{"formula": "chlorinated monoclinic HfO2(-111), with 2.3 terminal Cl and 6.9 bridging Cl per nm²", "case": "surface Cl atom (bonded to H and Hf; donating an H bond to Cl; 0.9 Å above the adsorbate-free surface's top heavy atom) beside reacted HF (split into F (on Hf) and H (on Cl)), coverage 0.76 per nm²", "xc": "r2SCAN ΔSCF on r2SCAN+rVV10 geometries", "remark": "its lab check passed, but had no case like this; other products may be lower", "EB(Cl 2p3/2) (adsorbate-free surface E_vac = 0, calibrated to one experimental line) [eV]": 205.70}
{"formula": "bare, unpassivated (-111) surface of the monoclinic polymorph of ZrO2", "case": "Cl atom (in Cl3Si; bonded to Si, and to Zr of the surface; Cl-Si 2.26 Å, Cl-surface Zr 2.66 Å) of the adsorbed product of the step SiCl3* → SiCl2* + Cl* (earlier: Si2Cl6 dissociates at its bond to SiCl3; SiCl3 = trichlorosilyl), surface concentration Γ = 0.75 nm⁻²", "xc": "r2SCAN ΔSCF on r2SCAN+rVV10 geometries", "remark": "its lab check passed, but had no case like this; the product may have lower forms", "EB(Cl 2p3/2) (adsorbate-free surface E_vac = 0, calibrated to one experimental line) [eV]": 204.12}
{"formula": "amorphous SiO2 with surface densities of 2.1 OSi(CH3)3 and 2.1 OH per nm²", "case": "Cl atom (bonded to Hf; Cl-Hf 2.40 Å; one of 2 alike) of intact adsorbed HfCl4, surface concentration Γ = 0.69 nm⁻²", "xc": "PBEsol ΔSCF on r2SCAN+rVV10 geometries", "remark": "its lab check passed, but had no case like this; one small patch, and a learned potential made the glass; the surface is metastable, as it has a lower form", "EB(Cl 2p3/2) (adsorbate-free surface E_vac = 0, calibrated to one experimental line) [eV]": 203.14}
{"formula": "Cu(111) (clean surface)", "case": "Cl atom (in AlCl2; bonded to Al) of the adsorbed product of the step AlCl3 → AlCl2* + Cl*, surface concentration Γ = 1.14 nm⁻²", "xc": "r2SCAN ΔSCF on r2SCAN+rVV10 geometries", "remark": "its lab check passed, but had no case like this; the product may have lower forms", "Cl 2p3/2 binding energy (referenced to the Fermi level, calibrated to one measured line) [eV]": 198.62}
{"formula": "bare r-TiO2(110) (rutile phase)", "case": "Cl atom (bonded to Ti of the surface) of reacted SiMe3Cl (split into C3H9Si (on O) and Cl (on Ti)), surface concentration Γ = 0.87 nm⁻²", "xc": "PBEsol ΔSCF on r2SCAN+rVV10 geometries", "remark": "its lab check passed, but had no case like this; other products may be lower", "EB(Cl 2p3/2) (adsorbate-free surface E_vac = 0, calibrated to one experimental line) [eV]": 203.90}